DFT results

* Nb3CoRu2Si3 (space group Amm2): DFT (r2SCAN) (remark: doubtful: the cell and its end members may not have kept one structure) ΔE_mix vs. P6̄2m NbRuSi and P6̄2m NbCoSi 4.402 meV per atom